First-principles data

chalcopyrite-type ZnGeP2, -0.5% biaxial strain in the (110) plane; DFT-r2SCAN; strain normal to the (110) plane: 0.263 %
CoKO2 (space group P4/nmm), +2% biaxial strain in the (001) plane, other dimensions held; DFT (LDA) (remark: not the ground state); net moment: 1.00 μB/atom
CoRhCaP2 (space group I-4m2); PBEsol+DMFT; largest lasting moment of a d shell in the paramagnet: 0.459 μB; largest instantaneous moment of a d shell: 1.429 μB; mass enhancement of the quasiparticles: 1.579
stannite-type ZnCu2GeS4; HISS; theoretical band gap: 2.16 eV; vs lab value: band gap 2.25 eV (stannite, 300 K, direct)